{"compound": "RhPd₂Pt₆", "space_group": "C2/m", "method": "r²SCAN", "electrons per atom (filled shells, Rh 4d)": 8.2, "band centre from the Fermi level (filled shells, Rh 4d) [eV]": -2.50, "electrons per atom (filled shells, Pd 4d)": 9.2, "band centre from the Fermi level (filled shells, Pd 4d) [eV]": -2.86, "electrons per atom (filled shells, Pt 5d)": 8.9, "band centre from the Fermi level (filled shells, Pt 5d) [eV]": -3.36}
{"compound": "Ti3GaC", "space_group": "C2/m", "method": "r²SCAN", "mean Bader basin volume (Ti) [Å³]": 12.1, "mean Bader basin volume (Ga) [Å³]": 21.5, "mean Bader basin volume (C) [Å³]": 13.4}
{"compound": "RbK2CdBr5", "space_group": "I4/mcm", "method": "r²SCAN+rVV10", "electron mass (in the ab plane) [m_e]": 0.50, "electron mass (along c) [m_e]": 0.44}
{"compound": "Ni₉RuGa₂", "space_group": "P4/mmm", "method": "r²SCAN", "bulk modulus [GPa]": 205}
{"compound": "Bi₂CoMnO₆", "space_group": "C2/c", "method": "r²SCAN+U shifted to the HSE06 gap", "calculated onset above band gap [eV]": 0.56, "onset of direct absorption at 10 per μm [eV]": 2.94, "direct absorption at 589 nm [per μm]": 0.00, "efficiency of an ideal solar cell 0.5 μm thick by direct absorption [%]": 9.3}
{"compound": "LaNiN₃", "space_group": "C2/m", "method": "r²SCAN shifted to the HSE06 gap", "refractive index at long wavelengths": 2.96, "electronic permittivity": 8.77, "refractive index at 589 nm": 3.82, "birefringence at long wavelengths": 1.158, "birefringence at 589 nm": 2.085, "onset of direct absorption at 1 per μm [eV]": 1.57}
{"compound": "Rb₂GdYS₄", "space_group": "P3̄m1", "method": "r²SCAN+rVV10 shifted to the HSE06 gap", "refractive index at 589 nm (across c)": 2.29, "refractive index at 589 nm (along c)": 2.19}
{"compound": "Sc₄Ru₃Au", "space_group": "P4/mmm", "method": "r²SCAN", "interband ε2 (0.5 eV)": 96, "interband ε2 (0.75 eV)": 57, "interband ε2 (1 eV)": 39, "interband ε2 (1.25 eV)": 19, "interband ε2 (1.5 eV)": 14, "interband ε2 (2 eV)": 13}
{"compound": "Ba2ZnSbAs", "space_group": "P21/m", "method": "r²SCAN+rVV10", "gap slope with pressure [meV/GPa]": -69.4, "calculated gap slope with log volume [eV]": 2.11, "calculated least direct gap slope with log volume [eV]": 2.11, "hydrostatic bulk modulus [GPa]": 30.5}
{"compound": "NbNi₄", "space_group": "Imma", "method": "r²SCAN", "electrons per atom (filled shells, Nb 4d)": 4.4, "band centre from the Fermi level (filled shells, Nb 4d) [eV]": -3.45, "electrons per atom (filled shells, Ni 3d)": 8.8, "band centre from the Fermi level (filled shells, Ni 3d) [eV]": -2.27}
{"compound": "VRhZn", "space_group": "P4/nmm", "method": "r²SCAN", "permittivity at 633 nm (ε1)": 2.0, "permittivity at 633 nm (ε2)": 38}
{"compound": "TiCu₂Si₂", "space_group": "I4/mmm", "method": "r²SCAN", "states at the Fermi level per eV per atom of its element (Ti 3d)": 0.79, "states at the Fermi level per eV per atom of its element (Cu 3d)": 0.038, "states at the Fermi level per eV per atom of its element (Si 3p)": 0.080}